Computed values

Pt1 Se2 Te2 Ti1, bismuth-for-tellurium substitution (next to 3 Ti) in a sheet, 1/8 substitution; MACE-MPA-0 (machine-learned potential); substitutional energy 1.06 eV
V3Al [Pm-3n], Zn substituting for Al, 1 in 8; SevenNet-l3i5 (machine-learned potential); substitutional energy 0.45 eV
YOCl [P4/nmm], Se substituting for Cl, under -1.5% of biaxial strain in the (001) plane, 1 in 8; GGA-PBEsol; substitutional energy 3.10 eV
beta-Li3AsO4, nitrogen-for-oxygen substitution (site 3 of 3), 1/16 substitution; r²SCAN+rVV10; substitutional energy 5.23 eV
tetragonal Si1 Zr2 [I4/mcm, #140], aluminum-for-silicon substitution, 1/8 substitution; GGA-PBEsol; substitutional energy 1.58 eV
rhombohedral Ga1 Hg2 Pb2 Pt1 [R-3m, #166], aluminum-for-platinum substitution, 1/4 substitution; PET-OMat-S (machine-learned potential); substitutional energy 0.94 eV
monoclinic ordered Sn0.5Ge0.5O2 [Pc, #7], aluminum-for-germanium substitution, 1/4 substitution; RPBE (remark: doubtful: it includes the strain energy of another functional's geometry); substitutional energy -1.26 eV
Al4 S1 Se1 Te2, arsenic-for-sulfur substitution in a sheet, 1/4 substitution; GGA-PBEsol (remark: doubtful); substitutional energy 1.88 eV
trigonal S1 Se1 W1 [P-3m1, #164], arsenic-for-sulfur substitution, +1.5% biaxial strain in the (0001) plane (indexed on the ordered cell), 1 in 8; PET-MAD-S 1.6 (machine-learned potential) (remark: doubtful: it includes the strain energy of another functional's geometry); substitutional energy 1.72 eV
tetragonal Au1 Pt1 [P4/mmm, #123], indium-for-gold substitution (next to 8 Au and 4 Pt), 1/12 substitution; GGA-PBEsol (remark: doubtful); substitutional energy -1.02 eV
MoO3-II, fluorine-for-oxygen substitution (site 2 of 3), 1/24 substitution; r²SCAN+rVV10; substitutional energy -0.55 eV
trigonal C2 N2 Ti1 W3 [P3m1, #156], phosphorus-for-carbon substitution (next to 6 W), 1/8 substitution; GGA-PBEsol; substitutional energy 2.04 eV